Computed values

- Sr2ZrSnO6 (space group P21/c), (010) surface, 8.7 Å film: DFT-HSE06 conduction band minimum below the vacuum level 2.70 eV
- delafossite AgInO₂ (space group No. 166), vanadium dopant on a silver site, 1-in-13 replacement: DFT-r2SCAN (remark: doubtful: the moment doesn't fit the electron count, so bands are partly filled on this k-mesh) net spin magnetization integrated over the cell 2.631 Bohr magnetons, largest local magnetic moment (spin contribution) 1.805 Bohr magnetons
- Hf3NbCN2 (space group Imm2), neutral C vacancy, 35-atom cell, from the pure elements: DFT-PBEsol ΔEf 1.08 eV
- In₅AsSb₄ (space group No. 8), neutral indium on the antimony site (site 3 of 4), relative to the pure elements, supercell of 30 atoms: DFT-HSE06 (remark: doubtful: it includes the strain energy of another functional's geometry) ΔEf 2.00 eV
- cobalt sulfide CoS₂ (space group No. 205): DFT (LDA) net magnetic moment μ 0.30 μB per atom [experiment: saturation moment per atom = 0.28 μB (pyrite)]
- reidite (ZrSiO₄) (space group No. 88), gold dopant on a zirconium site, x_Au = 25%: WC calculated widest gap in the density of states around EF 2.667 eV, calculated HOMO-LUMO energy gap ΔEHL 0.191 eV [experiment: undoped ZrSiO4 (amorphous): band gap = 6.0 eV]
- Mg2Pd2Pt4B (space group I4/mmm): PET-OMat-S (machine-learned potential) G_Hill 58.68 GPa, E_VRH 157.7 GPa, highest Γ-point phonon frequency of the simulation cell 638.4 cm^-1, enthalpy of mixing ΔH_mix from the Fm-3m end members Mg₂Pt₆B and Mg₂Pd₆B -19.08 meV/atom, ν_VRH 0.343, longitudinal sound velocity vl (polycrystalline) 4.349 km s⁻¹
- Pt-Co-Cu-Al compound PtCo₂CuAl₄ (space group No. 139): DFT-r2SCAN net magnetic moment μ 0.28 μB per atom